the study of adsorption in HSE06 (starting from r2SCAN's structures) predicts that a (1 1 6) slab of GaNdSb₂ (space group I4̄2d) (remark: on one of two sides that nearly tie) has a ΔE_ads(CO) at the HSE06 level of -0.54 eV.
the study of adsorption in HSE06 (starting from r2SCAN+rVV10's structures) gives a (1 1 1) slab of HfAg₂Ba₂Se₅ (space group C2/m) a ΔE_ads(CO) at the HSE06 level of -0.63 eV.
the study of adsorption in HSE06 (starting from r2SCAN+rVV10's structures) predicts that a (0 0 1) slab of In₂BaP₂ (space group P2₁/m) has a ΔE_ads(CO) at the HSE06 level of -0.18 eV.
the study of adsorption in HSE06 (starting from r2SCAN's structures) predicts that a (1 1 0) slab of Ru₂MgSi (space group Fm3̄m) has a ΔE_ads(CO) at the HSE06 level of -2.585 eV.